Computed values

crystal & space group & case & lab value & theory & remark & result \\
\hline
Al2B2N3P & Pmm2 & - & - & rev-vdW-DF2 & - & hole effective mass m$_{h}$* harmonically averaged over directions 1.048 m₀ \\
SrSnPCl & R3m & - & - & revTPSS & - & hole effective mass m$_{h}$* harmonically averaged over directions 0.853 m₀ \\
Al$_{2}$GaN$_{3}$ & Cm & - & - & GGA-PBE & - & hole effective mass m$_{h}$* harmonically averaged over directions 0.642 m₀ \\
CaSrHf$_{2}$O$_{6}$ & Pmm2 & - & - & r2SCAN+rVV10 & doubtful & hole effective mass m$_{h}$* harmonically averaged over directions 1.887 m₀ \\
CdZnSe$_{2}$ & P-4m2 & +1% biaxial strain in the (001) plane & - & LDA & - & hole effective mass m$_{h}$* harmonically averaged over directions 0.134 m₀ \\
TiSiC$_{2}$ & Cm & -1.6% biaxial strain in the (001) plane & - & GGA-PBE & - & hole effective mass m$_{h}$* harmonically averaged over directions 0.882 m₀; energy relative to the unstrained structure 6.427 meV/atom; average in-plane normal stress (+ tensile, − compressive) -5.502 GPa \\
Pb3ZrTi2O9 & P4mm & -1.2% biaxial strain in the (100) plane & - & GGA-PBE & doubtful & hole effective mass m$_{h}$* harmonically averaged over directions 0.605 m₀ \\
Sn$_{4}$S$_{5}$Se$_{3}$ & R3m & -1.6% biaxial strain in the (0001) plane & - & GGA-PBE & doubtful & hole effective mass m$_{h}$* harmonically averaged over directions 0.619 m₀ \\
cubic BaCl$_{2}$ & Fm-3m & +1.5% uniaxial strain along [001] & - & LDA & - & hole effective mass m$_{h}$* harmonically averaged over directions 1.044 m₀; energy relative to the unstrained structure 0.924 meV/atom; axial stress under uniaxial loading (tensile positive) 0.676 GPa \\
In$_{2}$O$_{3}$ & Pbcn & -3.6% uniaxial strain along [001] & - & r²SCAN & doubtful & hole effective mass m$_{h}$* harmonically averaged over directions 1.946 m₀ \\
GaBNAs & P-6m2 & - & - & PBE+D3(BJ) & - & hole effective mass m$_{h}$* harmonically averaged over directions 0.199 m₀; shear modulus (VRH average) 42.32 GPa; Young's modulus (Voigt–Reuss–Hill average) 106.7 GPa; elastic tensor component C$_{11}$ 378.8 GPa; elastic tensor component C$_{12}$ 131.6 GPa \\
ScPb2SbO6 & Imm2 & -0.8% biaxial strain in the (100) plane & - & GGA-PBE & - & hole effective mass m$_{h}$* harmonically averaged over directions 0.693 m₀; energy relative to the unstrained structure 1.312 meV/atom; average in-plane normal stress (+ tensile, − compressive) -1.754 GPa \\
Ga5AlP2As4 & R3 & at 4 GPa & - & GGA-PBEsol & - & hole effective mass m$_{h}$* harmonically averaged over directions 0.214 m₀ \\
InGaS2 & R3m & - & - & PBE+D3 & - & hole effective mass m$_{h}$* harmonically averaged over directions 0.292 m₀; shear modulus (VRH average) 18.48 GPa; Young's modulus (Voigt–Reuss–Hill average) 46.30 GPa; elastic tensor component C$_{11}$ 84.31 GPa; elastic tensor component C$_{12}$ 25.04 GPa \\
gamma-GaSe & - & -1.2% biaxial strain in the (0001) plane & GaSe (phase not stated): hole mass 0.5 m_e (density-of-states, approximate value, p-type, Hall constant) & r²SCAN & - & hole effective mass m$_{h}$* harmonically averaged over directions 0.339 m₀ \\
InAl7P5As3 & Cm & - & - & GGA-PBEsol & - & hole effective mass m$_{h}$* harmonically averaged over directions 0.290 m₀ \\